Task: estimate the r²SCAN result for a Cl atom occupying an O lattice site paired with an Y atom occupying a Zr lattice site in monoclinic ZrO2 (space group P21/c) (charge +4, at a 3-fold site of O, C1 symmetry) (remark: the structure may be metastable in r2SCAN; may depend on the cell's size and k-points).
Answer: mean Cl–O distance (defect Cl to 2 O neighbours) 1.855 Å and total spin magnetic moment 0 μB